First-principles data

Compound  Symmetry  Case  Method  Remark  Result
BaPd(SO4)2  C2/m  Pd vacancy  HSE06  further charges may be stable  (2-/-) defect level above the top of the valence band 1.83 eV; (2-/-) defect level below the bottom of the conduction band 1.49 eV
stannite-type copper zinc tin sulphide  -  nitrogen substituting for sulfur (N_S)  DD-RSH-CAM  -  (-/0) defect level above the top of the valence band 1.31 eV; (-/0) defect level below the bottom of the conduction band 0.25 eV
SrRhSi  No. 129  -  r²SCAN+rVV10  -  energy cost of exfoliation per unit area (ΔE_exf) 55.1 meV/Å^2; per-atom exfoliation energy 152 meV atom⁻¹; single-layer electronic density of states at the Fermi energy 0.79 per eV per atom; monolayer work function 2.74 eV; layer thickness between outermost atomic planes 5.28 Å
LaAuIn  No. 189  neutral missing indium atom (v_In), In-rich  r2SCAN  -  ΔEf 1.8 eV
MgFeCrO4  No. 74  (110) facet, half a plane of Mg termination above 2 O, from the bulk band edges  r²SCAN+U  -  E_vac − E_CBM 3.3 eV
strontium scandate  No. 62  magnesium substituting for scandium (Mg_Sc), site 4c at 0.07 0.25 0.39  r²SCAN with HSE06 band edges  -  (-/0) defect level above the top of the valence band 0.92 eV; (-/0) defect level below the bottom of the conduction band 4.23 eV
SrPb2P2  No. 166  -  r²SCAN+rVV10  -  calculated min. direct gap 0.27 eV; calculated Eg (with SOC) 0.06 eV
CdI  P-3m1  -  r²SCAN+rVV10  -  energy above the convex hull 57 meV atom⁻¹; cohesive energy 1.87 eV per atom; density ρ 5.36 g/cm3; formation enthalpy with spin-orbit coupling -0.463 eV per atom
GaAlO3  No. 155  promethium substituting for gallium (Pm_Ga), in the growth that favours it most  r²SCAN with HSE06 band edges  further charges may be stable  charge-state +2 formation energy (EF at the VB maximum) 2.42 eV; charge-state +1 formation energy (EF at the VB maximum) 1.85 eV; charge-state 0 formation energy (EF at the VB maximum) 2.94 eV
TlTbS2  No. 166  (10-14) facet, S termination above TlTb, from the bulk band edges  r²SCAN+rVV10  4f levels left out  E_vac − E_VBM 4.4 eV
SmCo2In  No. 51  (100) facet, half a plane of Co termination above SmCoIn  r2SCAN  4f moments left out  sphere-integrated magnetic moment of the topmost cobalt atoms 2.04 μB
La2Sn5  Cmmm  (001) surface, ending in La4Sn3 over 7 Sn  r2SCAN  -  E_vac − EF 3.1 eV